compound & space group & theory & mean net atomic charge of Pt from Bader (QTAIM) analysis [e] & mean net atomic charge of Al from Bader (QTAIM) analysis [e] \\
\hline
cubic platinum dialuminide & Fm$\bar{3}$m & r2SCAN & -4.03 & 2.02 \\